First-principles data

According to HSE06, interstitial Si in bixbyite In2O3 [Ia-3] (charge +4) has a distance from Si to O (the 2 nearest O) of 1.62 Å, a stretching force constant between Si and O (the 2 nearest O) of 27.1 eV/Å², a distance from Si to O (the 3rd to 4th nearest O) of 1.64 Å and a stretching force constant between Si and O (the 3rd to 4th nearest O) of 22.7 eV/Å².